First-principles data

MgBeSe$_2$ in I$\bar{4}$2d, V$_\text{Mg}$ center
functional: r2SCAN with HSE06 band edges
remark: further charges may be stable
number of unpaired electrons (q = +2): 0.00
number of unpaired electrons (q = 0): 0.00
number of unpaired electrons (q = -1): 1
number of unpaired electrons (q = -2): 0.00

Ti$_2$In$_{0.25}$Al$_{0.75}$N in P6$_3$/mmc, statistically disordered mixed crystal
functional: r2SCAN meta-GGA
average volume per atom: 13 A^3/atom

wolframite-type indium niobate, V$_\text{O}$ center, at (x, y, z) = (0.24, 0.12, 0.6), Wyckoff 4g
functional: r2SCAN with HSE06 band edges
remark: further charges may be stable
ZPL position for hole capture by a center of charge 0: 3.16 eV
Franck–Condon shift for hole capture at charge 0: 1.09 eV
average vibrational quantum for hole capture by a center of charge 0: 47 meV
lower-bound estimate of the Huang–Rhys parameter S for hole trapping in charge state 0: 22.9
ΔE$_b$ (classical, nonradiative hole capture, q = 0): 0.99 eV
free-to-bound emission peak (radiative hole capture, initial q = 0): 2.08 eV

HfSiO4 in I41/amd, Al on Si's site next to Y on Hf's site
functional: HSE06 hybrid DFT
pairing energy (positive = bound) for (Al$_\text{Si}$-Y$_\text{Hf}$)$^{-}$ formed from Al$_\text{Si}^{0}$ + Y$_\text{Hf}^{-}$: 0.12 eV
pairing energy (positive = bound) for (Al$_\text{Si}$-Y$_\text{Hf}$)$^{2-}$ formed from Al$_\text{Si}^{-}$ + Y$_\text{Hf}^{-}$: -0.46 eV

gold(III) oxide in Fdd2, V$_\text{O}$ center, 8a (0, 0, 0.06)
functional: r2SCAN with HSE06 band edges
ε(0/-) − E$_v$: 1.95 eV
E$_c$ − ε(0/-): 0.56 eV

Ca$_2$Sb$_2$S$_5$ in P2$_1$/c, Pr$_\text{Ca}$ center, 4e site (0.33, 0.23, 0.17)
functional: r2SCAN+rVV10 with HSE06 band edges
remark: further charges may be stable; 4f levels left out
ε(+/0) − E$_v$: 1.83 eV
E$_c$ − ε(+/0): 0.31 eV

Na$_2$Zn$_2$O$_3$ in P4$_3$2$_1$2, pair of Na_Zn and Zn_Na antisite defects, charge: 0
functional: r2SCAN meta-GGA
antisite pair formation energy (nearby sites): 1.06 eV

strontium orthostannate in Cmce, F$_\text{O}$ center, 8f (0, 0.16, 0.05), growth conditions giving the lowest defect formation energy
functional: r2SCAN with HSE06 band edges
defect formation energy ΔH$_D$,q (q = +1, E$_F$ = E$_V$): -2.39 eV
defect formation energy ΔH$_D$,q (q = -1, E$_F$ = E$_V$): 5.68 eV

wurtzite gallium nitride, Ca$_\text{Ga}$–C$_\text{N}$ complex
functional: HSE06 hybrid DFT
remark: shallow levels aren't counted
lowest stable charge state: -2 e

tetragonal dimolybdenum nitride, Co as a dilute alloying solute
functional: r2SCAN meta-GGA
remark: it replaces Mo
enthalpy of dissolution per solute atom at saturation: 0.70 eV
volume difference relative to the pure host: -2.5 Å³ per solute atom
magnetic moment of the solute atom: 1.7 μ_B

Ta$_5$Ge$_3$ in I4/mcm
functional: r2SCAN meta-GGA
electronic density of states N(E$_F$) with SO coupling: 0.32 per eV per atom

uranyl iodate(001) surface in P2$_1$/c, O termination above I, a half layer of O and O, from the bulk band edges
functional: HSE06 hybrid DFT
EA: 3.6 eV

titanite-type CaAlSiO$_4$F, La$_\text{Ca}$ center
functional: r2SCAN with HSE06 band edges
remark: further charges may be stable
number of unpaired electrons (q = +1): 0.00
number of unpaired electrons (q = 0): 1

Cd4Te3S in Pmn21, S on Cd's site, site 2a at 0 0.83 0.46
functional: r2SCAN+rVV10 with HSE06 band edges
remark: further charges may be stable
ZPL position for hole capture by a center of charge -2: 1.07 eV
Franck–Condon shift for hole capture at charge -2: 0.24 eV
average vibrational quantum for hole capture by a center of charge -2: 13 meV
lower-bound estimate of the Huang–Rhys parameter S for hole trapping in charge state -2: 19.2
ΔE$_b$ (classical, nonradiative hole capture, q = -2): 0.70 eV
free-to-bound emission peak (radiative hole capture, initial q = -2): 0.82 eV

tetragonal SrSnO3 in I4/mcm, Sn on Sr's site
functional: r2SCAN with HSE06 band edges
remark: further charges may be stable
emission bandwidth at 300 K for hole capture by a center of charge 0: 0.61 eV

gallium(II) sulfide in R$\bar{3}$m, V$_\text{S}$ center
functional: r2SCAN+rVV10 with HSE06 band edges
emission bandwidth at 300 K for hole capture by a center of charge -1: 0.39 eV